First-principles data

## titanium germanide Ti$_{3}$Ge$_{2}$ (space group P4/mbm, No. 127)
MACE-MPA-0 (machine-learned potential) results
volume: 16.0 Å³/atom

## tantalum vanadium silicide Ta$_{3}$V$_{3}$Si$_{2}$ (space group R32, No. 155)
r2SCAN results
volume: 14.7 Å³/atom

## ordered ZnP$_{0.5}$Sb$_{1.5}$ (space group Cmc2$_{1}$, No. 36)
PBEsol results
volume: 26.9 Å³/atom

## nickel platinum aluminum oxide NiPtAl$_{2}$O$_{8}$ (space group Pmmm, No. 47)
MACE-MPA-0 (machine-learned potential) results
volume: 10.1 Å³/atom